First-principles data

Within AM05, RuRhPt2Al4 (P4mm) is found to have a near-Fermi-level density of states (DOS, window half-width ≈ 0.4 eV) of 0.293 states/eV per atom. H_i^{×} in Al1 Hf9 In2 (P4/mmm, No. 123) (24-atom cell, from the pure elements) was studied in PET-OMAD-S (machine-learned potential), where its formation energy equals -0.65 eV. Within r²SCAN, Cu_Ga^{×} in Cu1 Ga1 Pd2 Sc4 (R-3m, No. 166) (32-atom cell) is found to have an average outward relaxation of the first-neighbor shell around the defect of -0.013 Å and a largest displacement of a host atom of 0.051 Å. K substituting for Ba (12-fold site) in Ba2Ta2O7 (Cmcm) (1 in 8) was studied in HSE (remark: doubtful: the run may have ended in a false, metastable or unconverged electronic or spin state), where its calculated widest band gap in the vicinity of the Fermi level equals 4.283 eV, its total magnetic moment per cell equals 0.500 μ_B and its highest spin moment of any atom equals 0.069 μ_B.